* BaCuSF [P4/nmm], on the lattice of BaCuSeF: DFT (PBEsol) (remark: doubtful) harmonic average of the effective mass of holes over crystal directions 0.953 m0
* ordered Ba₀.₅Sr₀.₅HfS₃ [P6̄m2, no. 187]: MACE-MPA-0 (machine-learned potential) ΔH_f -1.73 eV per atom
* Bi₃PbCo₂ [Pnnm, no. 58]: DFT (PBE) largest atomic spin magnetic moment 0.010 μ_B
* galena (PbS), R3m before relaxation: DFT (PBE) ΔE relative to the B1 phase 0.00 meV per atom, ν_VRH 0.262, polycrystalline longitudinal sound velocity 3.618 km/s, transverse elastic wave velocity in the polycrystal 2.054 km/s, θ_D from elastic constants 226.9 K; vs experiment: Poisson's ratio 0.28 (rock salt, ultrasonic sound velocity), longitudinal speed of sound 3450 m/s (300 K, ultrasonic pulse-echo), transverse speed of sound 1910 m/s (NaCl type), Debye temperature 229 K (from elastic constants)
* ordered Ga₀.₇₅Al₀.₂₅As [Pm, no. 6], strained +4.5% in shear between [001] and [100]: HSE06 hybrid DFT calculated minimum vertical band gap 1.139 eV; vs experiment: Ga0.75Al0.25As (alloy, F-43m): band gap 1.81 eV (film, 300 K, direct, reflectivity)
* BiSnCuAg [P3m1, no. 156]: PET-OMat-S (machine-learned potential) modulus of rigidity (Hill average) 13.97 GPa, Young's modulus E in the Hill approximation 38.62 GPa, stiffness matrix element C11 75.87 GPa, stiffness matrix element C12 50.28 GPa, stiffness matrix element C13 42.19 GPa, stiffness matrix element C33 71.78 GPa
* VSrF₅ [C2/c, no. 15]: PBE+U calculated gap between occupied and unoccupied bands at the sampled k-points (may overestimate the band gap, reported as 0 below 0.1 eV) 2.55 eV
* ordered Ta₀.₂₅Nb₀.₇₅C [Cmmm, no. 65], constrained to the TaNb₃N₄ lattice: RPBE density of states within about 0.2 eV of the Fermi energy 0.330 states/eV per atom